DFT results

Within a learned potential, harmonic, on a structure that the potential relaxed and DFT didn't, Hf2OsGe2 (space group P4/mbm) (element: Ge) is found to have a lowest zone-center optical phonon frequency (MLIP, imaginary shown as negative) of -46 cm⁻¹, a ML-potential frequency of the top Gamma-point phonon excluding the LO shift of 296 cm⁻¹, a minimum phonon frequency over cell-doubling q-points with a machine-learned interatomic potential (negative values denote imaginary frequencies) of 35 cm⁻¹, a most negative phonon frequency (MLIP, 0 if no imaginary modes) of -46 cm⁻¹ and a MLIP maximum phonon frequency of 307 cm⁻¹.
Within r2SCAN meta-GGA, Na₁₃Mg₄(CO₃)₈Cl₅ (space group F23) is found to have a heat of formation of -2.04 eV atom⁻¹.
Pb₂Cu₂Te₃ (space group Pnma) was studied in derived from perturbation theory for the dielectric response (r²SCAN), where its mean Born dynamical charge on Pb equals 4.87 e and its maximum principal refractive index n_max equals 4.44.
Ba2ZnTeO6 (space group Fm-3m) was studied in G0W0@r²SCAN, before the exciton, where its calculated Eg (G0W0, no excitonic correction) equals 3.22 eV.
Within HSE06 hybrid DFT, SrCaGaSbO₆ (space group R3) is found to have a calculated smallest direct band-gap energy Eg,dir of 3.84 eV.
CaRhGe₂ (space group Cmcm) was studied in r2SCAN meta-GGA, where its volume per atom equals 19.8 A^3/atom.
Within phonons alone in r²SCAN, at 300 K, ThRu2Si2 (space group I4/mmm) is found to have an electronic mean free path ℓ at T = 300 K calculated with r²SCAN of 8.5 nm.
KB2F7 (space group C2) was studied in r2SCAN meta-GGA, where its calculated density equals 2.24 g cm⁻³, its energy relative to the most stable decomposition products equals 17 meV per atom and its cohesive energy of the solid equals 5.07 eV atom⁻¹.
Within HSE06 hybrid DFT, Pb₂In₂IBr₅ (space group P1) is found to have a calculated bandgap of 2.86 eV.
Within r²SCAN+rVV10, LiZnSiPN4 (space group I-4) is found to have a calculated bandgap of 3.93 eV.
CsNi₂As₂ (space group I4/mmm) was studied in r²SCAN+rVV10, where its calculated density equals 5.95 g cm⁻³.
CaPdH2 (space group P4/mmm) was studied in r²SCAN+rVV10, where its volume per atom equals 11.8 A^3/atom.
InF3·3H2O (space group Pc) was studied in HSE06 hybrid DFT, where its calculated bandgap equals 6.79 eV.
Within r2SCAN meta-GGA, Li3Ba4Ge3As2 (space group Pmm2) is found to have a magnetic moment of 0.00 μB/atom.
Within r²SCAN+rVV10, LiTlTe (space group F-43m) is found to have a calculated density of 6.81 g cm⁻³, an energy relative to the most stable decomposition products of 121 meV per atom and a cohesive energy of the solid of 2.79 eV atom⁻¹.
ZnInSbTe (space group Pmn2₁) was studied in r²SCAN+rVV10, where its calculated EP at the smallest direct gap equals 4.07 eV.